CsCuO (space group Cmcm, No. 63) by DD-r2SCANH with spin-orbit coupling → E_g^dir − E_g (DD-r2SCANH) 0.02 eV
uncomplexed tin point defect in HfO2 with μ(O) at −3 eV relative to its reference by our DFT code (r2SCAN, Freysoldt) → thermal depth of the first trapped electron 0.402 eV, optical trap depth of the first electron 1.54 eV, effective Hubbard U of the defect -0.255 eV, E_b 0.000 eV
BaPH (space group P21/m, No. 11), (110) facet by r2SCAN+rVV10 → ionization energy 3.4 eV
LaIrInSn2 (space group P4/nmm, No. 129) by r²SCAN → formation energy from the elements -0.6 eV per atom
RhB (space group P-6m2), (11-21) surface by r2SCAN+rVV10 → surface energy per unit area 1.9 J/m^2
EuPb2Sb2 (space group P-3m1, No. 164) by r2SCAN+rVV10 → D_calc 7.74 g/cm^3, cohesive energy per atom 3.36 eV per atom, DOS at the Fermi level 0.118 per eV per atom
ZnSe with 10^16 lithium dopant atoms per cubic centimetre, synthesized at 650 °C with the anion share set to 1 by VASP (PBEsol) → log10 p (cm^-3) 17.04, base-10 logarithm of the compensating charge per cubic centimeter 13.1, supersaturation (μ − μ_sat) -1.09 eV
Tl2CdO2Cl4 (space group C2/m, No. 12) by r2SCAN+rVV10 → volume per atom 22 A^3/atom
HfZr2 (space group C2/m, No. 12), (40-1) facet by r²SCAN → surface energy per unit area 1.9 J/m^2
Mg3ZnO4 (space group I4/mmm, No. 139) by r²SCAN → D_calc 4.46 g/cm^3, signed distance to the hull of all other phases (positive above) 22 meV per atom, cohesive energy per atom 4.86 eV per atom
Y2Zr4Mo9Re3 (space group P-3m1) by GGA-PBE → net magnetization 0.0 μB per atom
CsLiPt3Ga2 (space group P-4m2, No. 115), (001) facet by GGA-PBE → surface energy per unit area 0.0 J/m^2
spinel ZnCo2O4, ion: Cu, by: interstitial by the learned potential PET-MAD (on structures that it relaxed and DFT didn't) → ML-potential diffusion barrier for interstitial Cu 0.34 eV, MLIP copper interstitial migration energy for three-dimensional diffusion 0.34 eV
Cd3GeSe5 (space group C2221, No. 20) by PET-MAD, quasi-harmonic to first order (on a structure that the potential relaxed and DFT didn't) → mean linear thermal expansivity at 300 K calculated with a machine-learned force field (MLFF) 7.4 ×10⁻⁶ K⁻¹, Grüneisen γ (300 K, ML potential) 0.56, linear thermal expansion coefficient along the a axis at 300 K from a machine-learning potential 20.1 ×10⁻⁶ K⁻¹, linear thermal expansion coefficient along the b axis at 300 K from a machine-learned potential -2.8 ×10⁻⁶ K⁻¹, thermal expansion coefficient along the c axis at 300 K from a machine-learned potential 5.1 ×10⁻⁶ K⁻¹
PbZrF6 (space group Cmme, No. 67) by HSE → calculated smallest valence-to-conduction band separation at the same k-point 6.57 eV
orthorhombic Ni2Si, (013) facet, non-spin-polarized by r²SCAN → surface energy per unit area 1.9 J/m^2